Task: estimate the r²SCAN result for the dilute limit of Be doping in MoYN₂ [#62].
Answer: ΔH_sol(Be on N site) 2.97 eV, solution energy of Be on the N site at saturation 4.11 eV and misfit volume of substitutional beryllium on the nitrogen sublattice 6.9 Å^3